formula  space group  theory  remark  result  expt.
Ca4Al2Si2O11  C2  DFT (r2SCAN)  -  calculated smallest valence-to-conduction band separation at the same k-point 5.58 eV  -
NaV2O4  Pmmn  r²SCAN+U  -  calculated smallest valence-to-conduction band separation at the same k-point 0.33 eV  -
cubic samarium thulium oxide (Sm3TmO6)  Ia-3, no. 206  hybrid DFT (HSE06)  4f levels left out  calculated smallest valence-to-conduction band separation at the same k-point 5.09 eV; calculated energy gap including spin-orbit interaction 5.04 eV  -
orthorhombic SrAgAsO4  Cmcm, no. 63  hybrid DFT (HSE06)  -  calculated smallest valence-to-conduction band separation at the same k-point 4.13 eV; density ρ 5.17 g cm⁻³; decomposition energy ΔE_d (compound minus competing phases) 11 meV per atom  -
hexagonal lanthanum magnesium aluminum oxide (LaMgAl11O19)  P63mc, no. 186  hybrid DFT (HSE06)  -  calculated smallest valence-to-conduction band separation at the same k-point 6.91 eV; calculated energy gap including spin-orbit interaction 6.85 eV; density ρ 4.27 g cm⁻³; decomposition energy ΔE_d (compound minus competing phases) -5 meV per atom  LaMgAl11O19 (hexagonal, P63/mmc): density 4.18 g/cm³ (single crystal)
MgZn2Te3  Cc  hybrid DFT (HSE06)  -  calculated smallest valence-to-conduction band separation at the same k-point 2.51 eV  -
LiSc(CN2)2  Pbcn  hybrid DFT (HSE06)  -  calculated smallest valence-to-conduction band separation at the same k-point 4.21 eV  -
tetragonal GeSiO4  I-4, no. 82  hybrid DFT (HSE06)  -  calculated smallest valence-to-conduction band separation at the same k-point 6.83 eV; calculated energy gap including spin-orbit interaction 6.78 eV; density ρ 2.90 g cm⁻³; decomposition energy ΔE_d (compound minus competing phases) 15 meV per atom  -